DFT results

crystal & space group & system & functional & remark & result \\
\hline
solid Pd(C8H5F3NO)2 (C8H5F3NO has SMILES [O-]C(=Cc1ccccn1)C(F)(F)F) & - & molecular crystal, space group P-1, 2 formula units per primitive cell & rev-vdW-DF2 & - & density 2.047 g/cm³ \\
wurtzite GaN with Zn on 8.33% of the cation sites and Hf on 8.33% of the cation sites & - & stress-free, one quasi-random Ga40Zn4Hf4N48 cell & r2SCAN+rVV10 & - & density 6.586 g/cm³; effective polar phonon frequency (perpendicular to c) 538 cm-1; effective polar phonon frequency (along c) 474 cm-1 \\
solid Hf(C12H26N2O2)(OiPr)2 (C12H26N2O2 has SMILES CN(CCN(C)CC(C)(C)[O-])CC(C)(C)[O-]) & - & molecular crystal, space group P-1, 2 formula units per primitive cell, hypothetical packing copied from the Ti analogue & rev-vdW-DF2 & - & density 1.543 g/cm³ \\
o-ZrO$_{2}$ (Pca2₁, polar) with 1.56% of O sites vacant and uncompensated & - & (111) film at 0% biaxial strain, Zr32O63 cell & r2SCAN+rVV10 & - & density 6.024 g/cm³; effective polar phonon frequency 309 cm-1 \\
In and La co-doped wurtzite AlN (4.17% and 4.17% of cation sites, respectively) & - & stress-free, one quasi-random Al44In2La2N48 cell & r2SCAN+rVV10 & - & density 3.748 g/cm³; effective polar phonon frequency (perpendicular to c) 622 cm-1; effective polar phonon frequency (along c) 568 cm-1 \\
vitreous SiO$_{2}$ & - & over 5 cells of 108 atoms & r2SCAN+rVV10 & a learned potential made the glass & density 2.27 g/cm³ \\
polar orthorhombic (Pca21) ZrO2 with Ti on 12.5% of the cation sites & - & (001) film at +2% biaxial strain, one quasi-random Zr28Ti4O64 cell & r2SCAN+rVV10 & the polar phase is strongly distorted & density 5.679 g/cm³; effective polar phonon frequency 243 cm-1 \\
GaN (wurtzite), Y content 33.3% of cation sites & - & (0001) film at 0% biaxial strain, one quasi-random Ga32Y16N48 cell & r2SCAN+rVV10 & - & density 5.652 g/cm³; effective polar phonon frequency (perpendicular to c) 483 cm-1; effective polar phonon frequency (along c) 397 cm-1 \\
wurtzite AlN with Cr on 33.3% of the cation sites & - & stress-free, one quasi-random Al32Cr16N48 cell & r2SCAN+rVV10 & - & density 3.839 g/cm³ \\
m-HfO$_{2}$ (P21/c) with Zr on 50% of cation sites, layered dopant ordering in contiguous cation planes normal to the polar-phase c axis & - & stress-free, Hf16Zr16O64 cell & r2SCAN+rVV10 & - & density 8.000 g/cm³; effective polar phonon frequency 348 cm-1 \\
tetragonal polymorph of Hf$_{0.5}$Zr$_{0.5}$O$_{2}$ (P42/nmc) with titanium replacing 12.5% of the host cations & - & clamped to the polar phase's (001) plane at +2% biaxial strain, in its own lowest orientation, one quasi-random Hf14Zr14Ti4O64 cell & r2SCAN+rVV10 & the tetragonal cell is distorted, and is tetragonal only on average & density 7.614 g/cm³; effective polar phonon frequency 240 cm-1 \\
Ru$_{80}$B$_{20}$ in amorphous form & - & melt-quenched & PBEsol & a learned potential made the glass & density 11.3 g/cm³ \\
tetragonal (P42/nmc) Hf0.5Zr0.5O2 with Al on 3.12% of the cation sites, Ga on 3.12% of the cation sites and compensating vacancies on 1.56% of the O sites & - & stress-free, one quasi-random Hf15Zr15AlGaO63 cell & r2SCAN+rVV10 & the tetragonal cell is distorted, and is tetragonal only on average; the atoms moved further after the cell was relaxed, which leaves some stress & density 8.070 g/cm³ \\
RhSi & Pnma & Si randomly substituted for Rh, 3.0 per 100 lattice sites, or 6% of the Rh sites & PBEsol & a cell changed shape, which a film might not allow & density 7.63 g/cm³; volume change from the perfect crystal with as many sites (uncertain by 0.5 points or more) 1.9 % \\
polar orthorhombic HfO$_{2}$ (space group 29) with cation-site La at 6.25% and compensating O vacancies on 1.56% of the O sublattice & - & (001) film at -1% biaxial strain, one quasi-random Hf30La2O63 cell & r2SCAN+rVV10 & - & density 10.339 g/cm³; effective polar phonon frequency 306 cm-1 \\
t-phase HfO$_{2}$ (P42/nmc) with 3.12% Ca (cation-site basis) and 1.56% compensating O vacancies (O-site basis) & - & clamped to the polar phase's (111) plane at -2% biaxial strain, in its own lowest orientation, one quasi-random Hf31CaO63 cell & r2SCAN+rVV10 & the tetragonal cell is distorted, and is tetragonal only on average & density 10.091 g/cm³; effective polar phonon frequency 228 cm-1 \\
polar orthorhombic (Pca21) ZrO2 with Y on 12.5% of the cation sites and compensating vacancies on 3.12% of the O sites & - & stress-free, one quasi-random Zr28Y4O62 cell & r2SCAN+rVV10 & a more distorted form of the stress-free polar phase is lower & density 5.832 g/cm³; effective polar phonon frequency 287 cm-1 \\
polar orthorhombic (Pca21) Hf0.5Zr0.5O2 with Ga on 12.5% of the cation sites and Nb on 12.5% of the cation sites & - & stress-free, one quasi-random Hf12Zr12Ga4Nb4O64 cell & r2SCAN+rVV10 & - & density 7.723 g/cm³; effective polar phonon frequency 285 cm-1 \\
monoclinic (P21/c) HfO2 with Sc on 6.25% of the cation sites and Nb on 6.25% of the cation sites & - & stress-free, one quasi-random Hf28Sc2Nb2O64 cell & r2SCAN+rVV10 & - & density 9.602 g/cm³; effective polar phonon frequency 344 cm-1 \\
wurtzite AlN with Mg on 12.5% of the cation sites and Sn on 12.5% of the cation sites & - & stress-free, one quasi-random Al36Mg6Sn6N48 cell & r2SCAN+rVV10 & - & density 3.875 g/cm³; effective polar phonon frequency (perpendicular to c) 617 cm-1; effective polar phonon frequency (along c) 559 cm-1 \\
P21/c polymorph of HfO$_{2}$ with an overall cation-site Sr occupancy of 6.25%, a compensating O-site vacancy fraction of 3.12% and the dopants ordered to fill contiguous cation planes one at a time, perpendicular to the polar polymorph's c axis & - & stress-free, Hf30Sr2O62 cell & r2SCAN+rVV10 & - & density 9.759 g/cm³; effective polar phonon frequency 337 cm-1 \\
solid Sr(C14H23)2(thf) (C14H23 has SMILES CC(C)c1cc(C(C)C)c(C(C)C)[cH-]1) & - & molecular crystal, space group C2/c, 2 formula units per primitive cell & rev-vdW-DF2 & - & density 1.202 g/cm³; lattice constant along the unique axis 12.398 Å \\
solid Co(C9H15O2)3 (C9H15O2 has SMILES CCCCC(C(C)=O)=C(C)[O-]) & - & molecular crystal, space group P-1, 2 formula units per primitive cell & rev-vdW-DF2 & - & density 1.317 g/cm³; lowest optical phonon wavenumber at Γ 26 cm-1 \\
polar orthorhombic (Pca21) Hf0.5Zr0.5O2 with Al on 12.5% of the cation sites and compensating vacancies on 3.12% of the O sites & - & (111) film at 0% biaxial strain, one quasi-random Hf14Zr14Al4O62 cell & r2SCAN+rVV10 & the polar phase is strongly distorted; a more distorted form of the stress-free polar phase is lower & density 7.704 g/cm³; effective polar phonon frequency 245 cm-1 \\